Simulation summary

Compound; Case; Functional; Remark; Result
amorphous oxide of In and Ga in the atomic ratio 1:5; "O atom (bonded to 1 In and 2 Ga; 3.36 Å from the defect) at interstitial H (charge -1; as H on metal; nearest metals Ga at 1.5 Å, Ga at 3.0 Å, Ga at 3.0 Å, Ga at 3.2 Å and Ga at 3.3 Å)"; r²SCAN; "such values missed their lab check; a learned potential made the glass; usually not the lowest form at this charge"; "¹⁷O quadrupolar coupling constant C_Q 5.19 MHz; η (EFG) 0.71"
theta-Al2O3; gallium interstitial defect, at the global minimum of its migration energy profile; r²SCAN; "a rival form or path lies close; not checked against measurements"; "charge-state +3 relaxation volume, Fermi level pinned to the valence band edge 15.0 Å^3; ΔV_rel (q = +3, EF = EC) 36.5 Å^3"
silicon (100) surface in the 2×1 reconstruction with one fluorine atom bonded to each dimer atom; "Hf atom (in C9H17HfN2; bonded to 2 N and 5 C, and to F of the surface) of reacted HfCp(NMe2)3 (split into C9H17FHfN2 (with F from the slab, with no bond to the surface) and C2H6N (on Si)), adsorbate coverage of 0.85 per nm²"; r2SCAN+rVV10; other products may be lower; "smallest bond length d(Hf–N) 2.01 Å; maximum Hf–N bond length 2.04 Å; smallest bond length d(Hf–C) 2.48 Å; maximum Hf–C bond length 2.55 Å; Hf–F bond length to the surface 1.99 Å; height above the topmost non-hydrogen atom of the adsorbate-free surface 2.5 Å"
C-type Y2O3; yttrium-site iron, charge -2, spin 3/2, on the Y site with 6 O at a mean 2.28 Å, about C1 symmetry, nucleus: O with 4 Y at 2.23 to 2.30 Å, 3.77 Å from the atom with the most spin; HSE06; -; "Fermi contact hyperfine coupling a_iso of ¹⁷O 2.50 MHz; axial component of the ¹⁷O hyperfine tensor, (A∥ − A_iso)/2 0.31 MHz; electric quadrupole interaction constant eQV_zz/h of O-17 -0.64 MHz; quadrupole asymmetry parameter 0.48; spin density integrated over the atom's Voronoi cell -0.027 electrons; spin-up minus spin-down s occupation in the atom's PAW sphere -0.001 electrons"